Simulation summary

crystal  space group  theory  result
MgHf₃Co₈  P3m1, No. 156  r2SCAN meta-GGA  hafnium 5d density of states at the Fermi energy per eV per hafnium atom 0.65; cobalt 3d density of states at the Fermi energy per eV per cobalt atom 1.12
CaNi₂Sn₂  C2/m, No. 12  r2SCAN meta-GGA  calcium 3d density of states at the Fermi energy per eV per calcium atom 0.30; nickel 3d density of states at the Fermi energy per eV per nickel atom 0.61; tin 5s density of states at the Fermi energy per eV per tin atom 0.055; tin 5p density of states at the Fermi energy per eV per tin atom 0.46
Ca3Rh3Si2  Pnma  r2SCAN meta-GGA  calcium 3d density of states at the Fermi energy per eV per calcium atom 0.24; rhodium 4d density of states at the Fermi energy per eV per rhodium atom 0.44; silicon 3p density of states at the Fermi energy per eV per silicon atom 0.49
SmMnSi₂  Cmcm, No. 63  r2SCAN meta-GGA  samarium 5d density of states at the Fermi energy per eV per samarium atom 0.28; manganese 3d density of states at the Fermi energy per eV per manganese atom 0.46; silicon 3p density of states at the Fermi energy per eV per silicon atom 0.11
La₁₀Sb₃Te₃  P-62m, No. 189  r2SCAN+rVV10  lanthanum 5d density of states at the Fermi energy per eV per lanthanum atom 0.90; lanthanum 4f density of states at the Fermi energy per eV per lanthanum atom 0.091; antimony 5s density of states at the Fermi energy per eV per antimony atom 0.005; antimony 5p density of states at the Fermi energy per eV per antimony atom 0.080; tellurium 5s density of states at the Fermi energy per eV per tellurium atom 0.005; tellurium 5p density of states at the Fermi energy per eV per tellurium atom 0.059
BaSrPd₄Si₂  P-6m2, No. 187  r2SCAN meta-GGA  barium 5d density of states at the Fermi energy per eV per barium atom 0.52; strontium 4d density of states at the Fermi energy per eV per strontium atom 0.35; palladium 4d density of states at the Fermi energy per eV per palladium atom 0.26; silicon 3p density of states at the Fermi energy per eV per silicon atom 0.66
FeNi2Zn  I4/mmm  r2SCAN meta-GGA  iron 3d density of states at the Fermi energy per eV per iron atom 0.27; nickel 3d density of states at the Fermi energy per eV per nickel atom 0.24; zinc 3d density of states at the Fermi energy per eV per zinc atom 0.008
Au₂In₂Bi  Cmc2₁, No. 36  r2SCAN meta-GGA  gold 5d density of states at the Fermi energy per eV per gold atom 0.071; indium 5s density of states at the Fermi energy per eV per indium atom 0.13; indium 5p density of states at the Fermi energy per eV per indium atom 0.28; bismuth 6s density of states at the Fermi energy per eV per bismuth atom 0.034; bismuth 6p density of states at the Fermi energy per eV per bismuth atom 0.47
Sr₂Au₃Ga₆  P-62m, No. 189  r2SCAN meta-GGA  strontium 4d density of states at the Fermi energy per eV per strontium atom 0.35; gold 5d density of states at the Fermi energy per eV per gold atom 0.085; gallium 4s density of states at the Fermi energy per eV per gallium atom 0.048; gallium 4p density of states at the Fermi energy per eV per gallium atom 0.41
Sc₄PdIn₃  P4/mmm, No. 123  r2SCAN meta-GGA  scandium 3d density of states at the Fermi energy per eV per scandium atom 0.89; palladium 4d density of states at the Fermi energy per eV per palladium atom 0.19; indium 5s density of states at the Fermi energy per eV per indium atom 0.021; indium 5p density of states at the Fermi energy per eV per indium atom 0.25
La₂Zn₂Ge  C2/m, No. 12  r2SCAN meta-GGA  lanthanum 5d density of states at the Fermi energy per eV per lanthanum atom 1.16; lanthanum 4f density of states at the Fermi energy per eV per lanthanum atom 0.079; zinc 3d density of states at the Fermi energy per eV per zinc atom 0.012; germanium 4s density of states at the Fermi energy per eV per germanium atom 0.015; germanium 4p density of states at the Fermi energy per eV per germanium atom 0.15
Er₂Mo₂C₃  C2/m, No. 12  r2SCAN meta-GGA  erbium 5d density of states at the Fermi energy per eV per erbium atom 0.33; molybdenum 4d density of states at the Fermi energy per eV per molybdenum atom 0.64; carbon 2p density of states at the Fermi energy per eV per carbon atom 0.12
ScNi3Zn2  P6/mmm  r2SCAN meta-GGA  scandium 3d density of states at the Fermi energy per eV per scandium atom 0.69; nickel 3d density of states at the Fermi energy per eV per nickel atom 0.57; zinc 3d density of states at the Fermi energy per eV per zinc atom 0.020
CaMgRu2Ge2  P4mm  r2SCAN meta-GGA  calcium 3d density of states at the Fermi energy per eV per calcium atom 0.15; ruthenium 4d density of states at the Fermi energy per eV per ruthenium atom 0.72; germanium 4s density of states at the Fermi energy per eV per germanium atom 0.022; germanium 4p density of states at the Fermi energy per eV per germanium atom 0.27
LaPdGa  P-62m, No. 189  r2SCAN meta-GGA  lanthanum 5d density of states at the Fermi energy per eV per lanthanum atom 0.79; lanthanum 4f density of states at the Fermi energy per eV per lanthanum atom 0.13; palladium 4d density of states at the Fermi energy per eV per palladium atom 0.23; gallium 4s density of states at the Fermi energy per eV per gallium atom 0.044; gallium 4p density of states at the Fermi energy per eV per gallium atom 0.79
Ba₆P₂SBr₂  C2/m, No. 12  r2SCAN+rVV10  barium 5d density of states at the Fermi energy per eV per barium atom 0.64; phosphorus 3p density of states at the Fermi energy per eV per phosphorus atom 0.036; sulfur 3p density of states at the Fermi energy per eV per sulfur atom 0.020; bromine 4p density of states at the Fermi energy per eV per bromine atom 0.015
Ti₆VMn₂  C2/m, No. 12  r2SCAN meta-GGA  titanium 3d density of states at the Fermi energy per eV per titanium atom 1.01; vanadium 3d density of states at the Fermi energy per eV per vanadium atom 0.47; manganese 3d density of states at the Fermi energy per eV per manganese atom 0.58
ZrTi₃Cu₂  P4mm, No. 99  r2SCAN meta-GGA  zirconium 4d density of states at the Fermi energy per eV per zirconium atom 0.40; titanium 3d density of states at the Fermi energy per eV per titanium atom 0.49; copper 3d density of states at the Fermi energy per eV per copper atom 0.065
LaNiHf₂N₄  Cmcm, No. 63  r2SCAN meta-GGA  lanthanum 5d density of states at the Fermi energy per eV per lanthanum atom 0.077; lanthanum 4f density of states at the Fermi energy per eV per lanthanum atom 0.048; nickel 3d density of states at the Fermi energy per eV per nickel atom 0.94; hafnium 5d density of states at the Fermi energy per eV per hafnium atom 0.059; nitrogen 2p density of states at the Fermi energy per eV per nitrogen atom 0.15
MgMnTaO₆  P4₂nm, No. 102  r2SCAN+U  manganese 3d density of states at the Fermi energy per eV per manganese atom 0.18; tantalum 5d density of states at the Fermi energy per eV per tantalum atom 0.023; oxygen 2p density of states at the Fermi energy per eV per oxygen atom 0.45
Ba₄BiI₃  P2/c, No. 13  r2SCAN+rVV10  barium 5d density of states at the Fermi energy per eV per barium atom 0.82; bismuth 6s density of states at the Fermi energy per eV per bismuth atom 0.004; bismuth 6p density of states at the Fermi energy per eV per bismuth atom 0.094; iodine 5p density of states at the Fermi energy per eV per iodine atom 0.040
Hf₂NbFe  P4/mmm, No. 123  r2SCAN meta-GGA  hafnium 5d density of states at the Fermi energy per eV per hafnium atom 0.54; niobium 4d density of states at the Fermi energy per eV per niobium atom 0.91; iron 3d density of states at the Fermi energy per eV per iron atom 0.48
Ti₄Zn₃Ga  Pmmm, No. 47  r2SCAN meta-GGA  titanium 3d density of states at the Fermi energy per eV per titanium atom 0.73; zinc 3d density of states at the Fermi energy per eV per zinc atom 0.013; gallium 4s density of states at the Fermi energy per eV per gallium atom 0.006; gallium 4p density of states at the Fermi energy per eV per gallium atom 0.19
cubic ReO₃  -  r2SCAN meta-GGA  rhenium 5d density of states at the Fermi energy per eV per rhenium atom 0.52; oxygen 2p density of states at the Fermi energy per eV per oxygen atom 0.10